Simulation summary

[r2SCAN meta-GGA] rhombohedral Hf-Ti-Zn compound HfTi2Zn9 [R-3m]: DOS at E_F with SOC = 0.38 per eV per atom, E_coh (SOC) = 2.59 eV per atom